Computed values

NaFeB2O5 (P-1); r²SCAN; calculated band gap 1.67 eV
Co$_{2}$NbAl (P6$_{3}$/mmc), (10$\bar{1}$3) facet; r²SCAN; surface energy σ 2.49 J m-2
Lu$_{2}$Hf$_{3}$ (Cmcm); r²SCAN; total magnetic moment per atom 0.00 μ_B/atom
MnFe3Si4 (R3), (0001) surface; r²SCAN; surface energy σ 2.13 J m-2
CsLaTh$_{2}$O$_{6}$ (P6$_{3}$/mmc); HSE; calculated band gap 4.42 eV
Ag$_{5}$Cl (P$\bar{3}$m1); r²SCAN; heat of formation -0.07 eV per atom
KSc$_{5}$Ir$_{4}$Au$_{2}$ (P4/mmm), (001) facet; r²SCAN; surface energy σ 0.27 J m-2
LiSrYMg$_{3}$N$_{4}$ (P3m1); HSE; calculated band gap 2.61 eV
MnP-type platinum silicide, (011) facet; r²SCAN; vacuum work function 4.97 eV; vs expt.: PtSi (Pnma): work function = 4.97 eV
Ca$_{2}$BeZn$_{3}$P$_{4}$ (P2$_{1}$/m); r²SCAN; mean atomic volume 18.2 Å3/atom
HfMoO5 (C2/c), (100) surface; r²SCAN; surface energy σ 0.52 J m-2
TiSiAs (P4/nmm); r2SCAN, quasi-harmonic to first order; direction-averaged linear expansion coefficient α$_{L}$(300 K) computed with the r2SCAN functional 10.2 10⁻⁶/K; mean linear CTE (300–1000 K, r2SCAN) 11.2 10⁻⁶/K; thermodynamic Gruneisen parameter γ$_{th}$ at T = 300 K from the r2SCAN meta-GGA 1.69; thermal pressure coefficient αK_T at 300 K calculated with r²SCAN 4.00 MPa/K; α$_{a}$ (300 K, r2SCAN) 11.1 10⁻⁶/K; linear thermal expansion coefficient along the b axis at 300 K (r2SCAN) 11.1 10⁻⁶/K